Computed values

Task: estimate the r²SCAN result for CaNi$_2$Si (R-3m).
Answer: calculated bandgap 0.00 eV

Task: estimate the HSE06 result for Lu$_2$TiO$_5$ (C2/m).
Answer: calculated bandgap 4.57 eV

Task: estimate the r²SCAN result for LiRh$_4$S$_8$ (P-3m1).
Answer: calculated bandgap 0.00 eV

Task: estimate the PBE result for LaSnP$_2$ (P4/nmm).
Answer: calculated bandgap 0.00 eV